Calculated properties

When SiHCl3 adsorbed on θ-TaN(0001), with a full layer of NH in the places of the next N (coverage 1.12 per nm², intact) is calculated with r2SCAN+rVV10 (remark: an idealized termination), the minimum nonbonded Cl(ads)···H(surf) distance is 2.76 angstrom, the largest-magnitude change in Si-Cl bond length on adsorption (signed) is 0.001 angstrom and the largest-magnitude change in Si-H bond length on adsorption (signed) is 0.000 angstrom.